DFT results

Eu3VO6 (space group Cmc21) was studied in r2SCAN meta-GGA, where its intraband plasma frequency equals 0.43 eV, its root-mean-square Fermi velocity equals 0.33 ×10⁵ m/s, its product of resistivity and mean free path equals 96.8 ×10⁻¹⁶ Ω m², its smallest principal plasma frequency equals 0.22 eV, its highest plasma frequency ω_p in any direction equals 0.64 eV and its ρ_0λ along the best axis equals 47.1 ×10⁻¹⁶ Ω m².
Within r2SCAN meta-GGA, tetragonal Co5GaAl4 (space group P4/mmm) is found to have an intraband plasma frequency of 3.78 eV, a root-mean-square Fermi velocity of 5.74 ×10⁵ m/s, a product of resistivity and mean free path of 21.5 ×10⁻¹⁶ Ω m², a smallest principal plasma frequency of 3.38 eV, a highest plasma frequency ω_p in any direction of 3.97 eV and a ρ_0λ along the best axis of 19.4 ×10⁻¹⁶ Ω m².
orthorhombic YAu7Al5 (space group Imm2) was studied in r2SCAN meta-GGA, where its intraband plasma frequency equals 3.66 eV, its root-mean-square Fermi velocity equals 6.10 ×10⁵ m/s, its product of resistivity and mean free path equals 23.9 ×10⁻¹⁶ Ω m², its smallest principal plasma frequency equals 3.22 eV, its highest plasma frequency ω_p in any direction equals 4.24 eV and its ρ_0λ along the best axis equals 19.2 ×10⁻¹⁶ Ω m².
Within r2SCAN+rVV10, orthorhombic Sr2Rh3Bi4 (space group Fmmm) is found to have an intraband plasma frequency of 2.15 eV, a root-mean-square Fermi velocity of 3.40 ×10⁵ m/s, a product of resistivity and mean free path of 39.2 ×10⁻¹⁶ Ω m², a smallest principal plasma frequency of 1.60 eV, a highest plasma frequency ω_p in any direction of 2.56 eV and a ρ_0λ along the best axis of 26.9 ×10⁻¹⁶ Ω m².
tetragonal LaRh2ZnSi (space group P4/nmm) was studied in r2SCAN meta-GGA, where its intraband plasma frequency equals 3.94 eV, its root-mean-square Fermi velocity equals 5.55 ×10⁵ m/s, its product of resistivity and mean free path equals 18.0 ×10⁻¹⁶ Ω m², its smallest principal plasma frequency equals 3.80 eV, its highest plasma frequency ω_p in any direction equals 4.01 eV and its ρ_0λ along the best axis equals 16.8 ×10⁻¹⁶ Ω m².
NbSn (space group P213) was studied in r2SCAN meta-GGA, where its intraband plasma frequency equals 3.48 eV, its root-mean-square Fermi velocity equals 4.78 ×10⁵ m/s and its product of resistivity and mean free path equals 19.9 ×10⁻¹⁶ Ω m².
orthorhombic MgPt2Al5 (space group Immm) was studied in r2SCAN meta-GGA, where its intraband plasma frequency equals 5.34 eV, its root-mean-square Fermi velocity equals 7.61 ×10⁵ m/s, its product of resistivity and mean free path equals 14.0 ×10⁻¹⁶ Ω m², its smallest principal plasma frequency equals 4.72 eV, its highest plasma frequency ω_p in any direction equals 6.33 eV and its ρ_0λ along the best axis equals 10.3 ×10⁻¹⁶ Ω m².
Within r2SCAN meta-GGA, hexagonal V4SnC2Sb (space group P-6m2) is found to have an intraband plasma frequency of 4.11 eV, a root-mean-square Fermi velocity of 3.81 ×10⁵ m/s, a product of resistivity and mean free path of 11.9 ×10⁻¹⁶ Ω m², a smallest principal plasma frequency of 2.85 eV, a highest plasma frequency ω_p in any direction of 4.61 eV and a ρ_0λ along the best axis of 9.04 ×10⁻¹⁶ Ω m².
tetragonal RuAuZn2 (space group P4/mmm) was studied in r2SCAN meta-GGA, where its intraband plasma frequency equals 5.09 eV, its root-mean-square Fermi velocity equals 5.02 ×10⁵ m/s, its product of resistivity and mean free path equals 10.9 ×10⁻¹⁶ Ω m², its smallest principal plasma frequency equals 4.87 eV, its highest plasma frequency ω_p in any direction equals 5.20 eV and its ρ_0λ along the best axis equals 10.0 ×10⁻¹⁶ Ω m².
Within r2SCAN+U+rVV10, monoclinic Tl3Mn2Br8 (space group C2/m) is found to have an intraband plasma frequency of 1.19 eV, a root-mean-square Fermi velocity of 2.36 ×10⁵ m/s, a product of resistivity and mean free path of 89.2 ×10⁻¹⁶ Ω m², a smallest principal plasma frequency of 0.52 eV, a highest plasma frequency ω_p in any direction of 1.82 eV and a ρ_0λ along the best axis of 42.6 ×10⁻¹⁶ Ω m².
Within r2SCAN+rVV10, Bi (space group C2/m) is found to have an intraband plasma frequency of 8.96 eV, a root-mean-square Fermi velocity of 14.4 ×10⁵ m/s, a product of resistivity and mean free path of 9.16 ×10⁻¹⁶ Ω m², a smallest principal plasma frequency of 7.11 eV, a highest plasma frequency ω_p in any direction of 10.10 eV and a ρ_0λ along the best axis of 7.51 ×10⁻¹⁶ Ω m².
Within r2SCAN meta-GGA, hexagonal Y3Ir2PtIn3 (space group P-62m) is found to have an intraband plasma frequency of 3.73 eV, a root-mean-square Fermi velocity of 4.47 ×10⁵ m/s, a product of resistivity and mean free path of 17.1 ×10⁻¹⁶ Ω m², a smallest principal plasma frequency of 2.91 eV, a highest plasma frequency ω_p in any direction of 4.97 eV and a ρ_0λ along the best axis of 10.3 ×10⁻¹⁶ Ω m².
tetragonal Mg2ZrSn (space group P4/mmm) was studied in r2SCAN meta-GGA, where its intraband plasma frequency equals 3.99 eV, its root-mean-square Fermi velocity equals 5.92 ×10⁵ m/s, its product of resistivity and mean free path equals 20.1 ×10⁻¹⁶ Ω m², its smallest principal plasma frequency equals 3.54 eV, its highest plasma frequency ω_p in any direction equals 4.20 eV and its ρ_0λ along the best axis equals 18.3 ×10⁻¹⁶ Ω m².
Ti2SnC MAX phase was studied in r2SCAN meta-GGA, where its intraband plasma frequency equals 4.68 eV, its root-mean-square Fermi velocity equals 5.51 ×10⁵ m/s, its product of resistivity and mean free path equals 13.1 ×10⁻¹⁶ Ω m², its smallest principal plasma frequency equals 3.47 eV, its highest plasma frequency ω_p in any direction equals 5.18 eV and its ρ_0λ along the best axis equals 10.4 ×10⁻¹⁶ Ω m².
MgRh2Al3 (space group Cmcm) was studied in r2SCAN meta-GGA, where its intraband plasma frequency equals 6.00 eV, its root-mean-square Fermi velocity equals 9.66 ×10⁵ m/s, its product of resistivity and mean free path equals 13.8 ×10⁻¹⁶ Ω m², its smallest principal plasma frequency equals 5.13 eV, its highest plasma frequency ω_p in any direction equals 6.65 eV and its ρ_0λ along the best axis equals 11.9 ×10⁻¹⁶ Ω m².
hexagonal ZrNi6Ge6 (space group P6/mmm) was studied in r2SCAN meta-GGA, where its intraband plasma frequency equals 3.70 eV, its root-mean-square Fermi velocity equals 3.13 ×10⁵ m/s, its product of resistivity and mean free path equals 13.0 ×10⁻¹⁶ Ω m², its smallest principal plasma frequency equals 3.01 eV, its highest plasma frequency ω_p in any direction equals 4.80 eV and its ρ_0λ along the best axis equals 9.39 ×10⁻¹⁶ Ω m².
Within r2SCAN meta-GGA, hexagonal LaRh6Ge3Si (space group P-6m2) is found to have an intraband plasma frequency of 3.21 eV, a root-mean-square Fermi velocity of 4.21 ×10⁵ m/s, a product of resistivity and mean free path of 21.8 ×10⁻¹⁶ Ω m², a smallest principal plasma frequency of 3.07 eV, a highest plasma frequency ω_p in any direction of 3.46 eV and a ρ_0λ along the best axis of 19.6 ×10⁻¹⁶ Ω m².
hexagonal KNi2In9 (space group P6/mmm) was studied in r2SCAN meta-GGA, where its intraband plasma frequency equals 3.87 eV, its root-mean-square Fermi velocity equals 6.82 ×10⁵ m/s, its product of resistivity and mean free path equals 23.9 ×10⁻¹⁶ Ω m², its smallest principal plasma frequency equals 3.44 eV, its highest plasma frequency ω_p in any direction equals 4.63 eV and its ρ_0λ along the best axis equals 17.4 ×10⁻¹⁶ Ω m².
tetragonal WCo2Ni (space group P4/mmm) was studied in r2SCAN meta-GGA, where its intraband plasma frequency equals 2.39 eV, its root-mean-square Fermi velocity equals 2.44 ×10⁵ m/s, its product of resistivity and mean free path equals 24.5 ×10⁻¹⁶ Ω m², its smallest principal plasma frequency equals 2.29 eV, its highest plasma frequency ω_p in any direction equals 2.45 eV and its ρ_0λ along the best axis equals 24.1 ×10⁻¹⁶ Ω m².
orthorhombic BaSrPtAg (space group Amm2) was studied in r2SCAN meta-GGA, where its intraband plasma frequency equals 3.61 eV, its root-mean-square Fermi velocity equals 5.96 ×10⁵ m/s, its product of resistivity and mean free path equals 23.4 ×10⁻¹⁶ Ω m², its smallest principal plasma frequency equals 3.15 eV, its highest plasma frequency ω_p in any direction equals 4.17 eV and its ρ_0λ along the best axis equals 19.5 ×10⁻¹⁶ Ω m².
Within r2SCAN meta-GGA, orthorhombic HfCo6Zn6 (space group Immm) is found to have an intraband plasma frequency of 3.47 eV, a root-mean-square Fermi velocity of 3.81 ×10⁵ m/s, a product of resistivity and mean free path of 17.7 ×10⁻¹⁶ Ω m², a smallest principal plasma frequency of 3.21 eV, a highest plasma frequency ω_p in any direction of 3.79 eV and a ρ_0λ along the best axis of 16.0 ×10⁻¹⁶ Ω m².
Within r2SCAN meta-GGA, monoclinic Y4Pt2In5 (space group P2/m) is found to have an intraband plasma frequency of 3.92 eV, a root-mean-square Fermi velocity of 5.16 ×10⁵ m/s, a product of resistivity and mean free path of 18.0 ×10⁻¹⁶ Ω m², a smallest principal plasma frequency of 2.87 eV, a highest plasma frequency ω_p in any direction of 5.24 eV and a ρ_0λ along the best axis of 10.4 ×10⁻¹⁶ Ω m².
hexagonal AuSc3N2 (space group P6_3/mmc) was studied in r2SCAN meta-GGA, where its intraband plasma frequency equals 3.23 eV, its root-mean-square Fermi velocity equals 3.72 ×10⁵ m/s, its product of resistivity and mean free path equals 19.7 ×10⁻¹⁶ Ω m², its smallest principal plasma frequency equals 2.31 eV, its highest plasma frequency ω_p in any direction equals 3.60 eV and its ρ_0λ along the best axis equals 17.1 ×10⁻¹⁶ Ω m².
Within r2SCAN+rVV10, CaLa2ZrAs4 (space group P2/m) is found to have an intraband plasma frequency of 1.55 eV, a root-mean-square Fermi velocity of 4.35 ×10⁵ m/s, a product of resistivity and mean free path of 93.7 ×10⁻¹⁶ Ω m², a smallest principal plasma frequency of 1.47 eV, a highest plasma frequency ω_p in any direction of 1.58 eV and a ρ_0λ along the best axis of 90.3 ×10⁻¹⁶ Ω m².